{"formula": "In4GaAlSb6", "sg": "P3m1, No. 156", "case": "neutral In vacancy (site 1 of 4), 36-site supercell, all Δμ = 0 relative to the elemental phases", "xc": "r2SCAN+SOC", "remark": "doubtful: it includes the strain energy of another functional's geometry", "formation energy [eV]": 2.55}
{"formula": "Mg3Ga2SnO8", "sg": "Cm", "case": "neutral Ga vacancy (site 2 of 2), 28-atom cell, from the pure elements", "xc": "optB88-vdW", "remark": "doubtful: it includes the strain energy of another functional's geometry", "formation energy [eV]": 9.05}
{"formula": "Sr6SeTe5", "sg": "C2/m, No. 12", "case": "neutral Sr vacancy (site 1 of 2), 36-site supercell, all Δμ = 0 relative to the elemental phases", "xc": "PBEsol", "formation energy [eV]": 5.90}
{"formula": "tungsten diselenide", "sg": "P-6m2, No. 187", "case": "neutral W vacancy (site 2 of 3), Se-rich limit, 36-atom supercell", "xc": "r2SCAN", "remark": "doubtful: it includes the strain energy of another functional's geometry", "formation energy [eV]": 3.17}
{"formula": "MgSnZn2O4", "sg": "Cm, No. 8", "case": "neutral Zn on the Sn site, 32-site supercell, all Δμ = 0 relative to the elemental phases", "xc": "r2SCAN+D3(BJ)", "formation energy [eV]": -1.51}
{"formula": "RbTl3I4", "sg": "Cmmm, No. 65", "case": "neutral H in an interstitial position, 32-site supercell, all Δμ = 0 relative to the elemental phases", "xc": "r2SCAN", "remark": "doubtful: it includes the strain energy of another functional's geometry", "formation energy [eV]": 2.16}
{"formula": "V8GaC4", "sg": "P-1, No. 2", "case": "neutral Ga on the vanadium site (site 1 of 4), 26-site supercell, all Δμ = 0 relative to the elemental phases", "xc": "HSE06", "remark": "doubtful: it includes the strain energy of another functional's geometry", "formation energy [eV]": 2.58}
{"formula": "Ru6Pt", "sg": "C2/m", "case": "neutral Pt vacancy, 35-atom cell, Ru-rich", "xc": "r2SCAN+SOC", "remark": "doubtful: it includes the strain energy of another functional's geometry", "formation energy [eV]": 3.01}